r2SCAN gives H_O (site 8 of 8) in triclinic bismuth niobate (3.12% H) a lattice constant a of 5.573 Å, a lattice constant b of 7.716 Å, a lattice constant c of 7.819 Å, a mean distance from the doped site to its 3 nearest neighbours of 2.294 Å and a change in volume per atom of -0.701 %.
PBEsol predicts that the (0001) facet of hexagonal Au2Sb in P63/mmc (17.1 Å film) has a density of states within about 0.2 eV of the Fermi level of 0.435 states/eV per atom.
rev-vdW-DF2 predicts that Cd_Ag (next to 8 Ag and 4 Cu) in trigonal Ag5Cu4 in P31m (20% Cd) has a density of states within about 0.4 eV of the Fermi level of 0.282 states/eV per atom.
HSE06 gives monoclinic Ag2In2Se3Te in C2 a computed widest gap near the Fermi level of 0.959 eV and a computed gap between filled and empty levels of 0.959 eV.
BEEF-vdW predicts that the (11-20) facet of trigonal RuNi3Cu2 in P3m1 (7.6 Å film) has a density of states within about 0.2 eV of the Fermi level of 1.277 states/eV per atom, a spin polarisation near the Fermi level of -45.44 % and a largest spin moment on one atom of 0.724 μB.
r2SCAN predicts that Zn_In (site 8 of 8) in rhombohedral In8PAs7 in R3m (12.5% Zn) has a lattice constant a of 4.264 Å, a lattice constant c of 83.27 Å, a mean distance from the doped site to its 4 nearest neighbours of 2.513 Å and a change in volume per atom of -2.893 %.
r2SCAN-L gives S_Se in rhombohedral In3Se in R-3m (1 in 7) a density of states within about 0.4 eV of the Fermi level of 0.383 states/eV per atom.
PBEsol+DMFT gives Ni_Ge in phenacite-type germanium nitride (16.7% Ni) a largest lasting moment of a d shell in the paramagnet of 0.568 μB and a largest instantaneous moment of a d shell of 1.394 μB.
SevenNet-l3i5 (machine-learned potential) gives PdNi2Zn3 in P4/mmm a shear modulus (Hill average) of 38.09 GPa, a Young's modulus (Hill average) of 105.8 GPa, an elastic constant C11 of 191.6 GPa, an elastic constant C12 of 136.5 GPa, an elastic constant C13 of 151.4 GPa and an elastic constant C33 of 165.4 GPa.
HSE06 predicts that Se_Br in tetragonal Cs2GeCl5Br in I4mm (1 in 4) has a computed gap between filled and empty levels of 1.560 eV, a net spin moment of the cell of 1 μB and a largest spin moment on one atom of 0.546 μB.
PBEsol gives the (101) facet of tetragonal CoNi2Ga3 in P4/mmm (10.7 Å film) a density of states within about 0.2 eV of the Fermi level of 0.572 states/eV per atom.
r2SCAN+rVV10 predicts that neutral V_As (site 3 of 3) in rhombohedral In2Al5P4As3 in R3m (42-atom cell, from the pure elements) (remark: doubtful: it includes the strain energy of another functional's geometry) has a formation energy of 2.40 eV.
HSE06+D3(BJ) gives As substituting for Se (site 4 of 5) in Hf4S2Se5Te in Pm (1 in 20) a substitution energy of 2.45 eV.
r2SCAN gives the (100) surface of NiFe in P4/nmm (3.7 Å film) a work function of 3.95 eV.
HSE06 predicts that Ca_Na in tetragonal NaLiBa2H6 in P4/mmm (1 in 4) (remark: doubtful) has a net spin moment of the cell of 0.000 μB and a largest spin moment on one atom of 0.000 μB.
HSE06 gives the (101) facet of tetragonal Ta4FeZn in P4/mcc (5.8 Å film) (remark: doubtful: it includes the strain energy of another functional's geometry) a surface energy of 2.72 J/m².
LDA gives neutral V_Cl in monoclinic Ba4As2ClI in P2/m (32-atom cell, from the pure elements) (remark: doubtful: it includes the strain energy of another functional's geometry) a formation energy of 5.41 eV.
PBEsol gives the (001) facet of monoclinic Zr3Au2Zn4 in C2/m (14.0 Å film) a density of states within about 0.2 eV of the Fermi level of 0.623 states/eV per atom.
PET-OMat-S (machine-learned potential) gives Co_Ni in cubic ScNi4Cd in F-43m (1 in 16) a substitution energy of 0.44 eV.
r2SCAN gives rhombohedral Ag4Al3 in R3m a lattice constant a of 2.920 Å, a lattice constant c of 47.23 Å, a density of 7.322 g/cm³, a mean distance to the nearest neighbour of 2.778 Å and a shortest distance between two atoms of 2.738 Å.
r2SCAN gives hexagonal Pd6AlSn2 in P-62m a lattice constant a of 7.019 Å and a lattice constant c of 3.436 Å.
HSE06 predicts that the (0001) surface of AmCl3 in P63/m (8.2 Å film) has a largest spin moment on one atom of 6.007 μB.
HSE06+D3 gives a sheet of monoclinic BiInTe3 in P21/m (2 layers) a computed band gap of 0.95 eV.
PBEsol gives the (110) facet of tetragonal CsAuC2 in P4/mmm (13.4 Å film) an electron affinity of 2.89 eV.
r2SCAN predicts that the (10-11) facet of rhombohedral W4Ni9 in R-3m (3.9 Å film) has a mean distance to the nearest neighbour of 2.388 Å, a distance between the film's outermost nuclei of 3.174 Å and a shortest distance between two atoms of 2.310 Å.
HSE06 gives Hf4MnRh3 in P4/mmm a density of states within about 0.2 eV of the Fermi level of 0.558 states/eV per atom.
r2SCAN predicts that Pb_Al in Ti2AlC MAX phase (12.5% Pb) has a density of states within about 0.4 eV of the Fermi level of 0.344 states/eV per atom.
PBEsol gives trigonal MgCd4Zn3S8 in P3m1 a computed widest gap near the Fermi level of 1.236 eV and a computed gap between filled and empty levels of 1.236 eV.
PBEsol gives Sn7Ge5Si4 in P1 a lattice constant a of 4.250 Å, a lattice constant b of 7.302 Å and a lattice constant c of 14.06 Å.
LDA predicts that Fe2PtAu in P4/mmm has a net magnetic moment of 1.53 μB per atom.
PBEsol gives tetragonal MnFe4Ni15 in P4/mmm a bulk modulus of 220 GPa.
r2SCAN predicts that monoclinic LaHO2 in P21/m has a mean distance from La to its 7 nearest neighbours of 2.498 Å.